Formula, System, Method, Remark, Result
an O vacancy near the interface of amorphous Al2O3 on amorphous InGa3Zn2O8, "5.0 Å into the amorphous InGa3Zn2O8 from interface 1, at a site bonded to 2 Ga + 2 Zn, Fermi level at the VBM of amorphous InGa3Zn2O8, against O2 molecules", HISS, one site in one model; includes a wider rearrangement of the stack; not converged with the cell's size; a lower structure may be missing; not checked against measurements, E_f (q = +2) -2.72 eV
TaN adsorbed on N-terminated ε-TaN(10-11), -, RPBE//rev-vdW-DF2, the same calculation in rev-vdW-DF2 missed its lab check, "E_f [reference phases: Ta(s), NH3(g), H2(g)] -0.02 eV"
CCHCHCHC(C)CC(ads) on Mo(321), -, RPBE//rev-vdW-DF2, the same calculation in rev-vdW-DF2 missed its lab check, ΔEf [CH4(g)/H2(g) reference] 9.76 eV
interstitial oxygen in amorphous InGaZnO4 quenched at 270 K/ps, "at a site where it rests at charge 0 as a peroxide ion, with O bonded to Zn at 2.00 Å, In at 2.09 Å, and O bonded to In at 2.12 Å, Zn at 2.27 Å, Zn at 2.32 Å, Fermi level at the conduction band minimum, against ½O2", r2SCAN, "a learned potential made the glass; not checked against measurements, and a related check on crystals missed; one site in one model; includes a lasting rearrangement of the glass", E_f (q = -2) -1.32 eV
N on O's site in amorphous In-Zn oxide (In:Zn = 1:2), "at an O site originally bonded to Zn at 2.02 Å, Zn at 2.04 Å, In at 2.09 Å, In at 2.16 Å, Fermi level at the conduction band minimum, against ½N2 and ½O2", HISS, "a learned potential made the glass; not checked against measurements, and a related check on crystals missed; one site in one model", E_f (q = +1) 5.82 eV; E_f (q = -1) 4.16 eV
Ti(CH3NCH2)(N(CH3)2)2Cp adsorbed on Si-terminated TiSi(210) (axes b < c < a), -, r2SCAN+rVV10//rev-vdW-DF2, "the same calculation in rev-vdW-DF2 missed its lab check; some starts fell apart, so it may be short-lived", "ΔE_form (ref. Ti(s), CH4(g), NH3(g), H2(g)) 9.91 eV"
SiH3SiH2 on Si-terminated tetragonal MoSi2(112) at an initial Si adatom coverage of 16.9 × 10¹⁴ cm⁻², cell cross-section 1.24 nm^2, rev-vdW-DF2, this method missed its lab check on clean surfaces; the surface itself rearranges; the layer rearranges into a lower form than its reference; the layer has a lower arrangement that the search missed, ΔEf [SiH4(g)/H2(g) reference] -0.97 eV; change in E_ads with respect to the pristine surface (positive = less strongly bound) -0.06 eV
CCHCHCHCHO adsorbed on Rh(211), -, rev-vdW-DF2, this method missed its lab check, E_f [CH4(g)/H2O(g)/H2(g) reference] 4.11 eV